First-principles data

## tetragonal Cs$_{2}$PtF$_{4}$Cl$_{2}$ (#139)
DFT-PBEsol results
remark: without LO-TO splitting
highest zone-center phonon frequency: 555 cm⁻¹

## cubic CrAsTe (#198), (001) facet, film 9.4 angstroms in thickness
DFT-r2SCAN results
remark: doubtful: it includes the strain energy of another functional's geometry
surface energy: 0.73 J/m²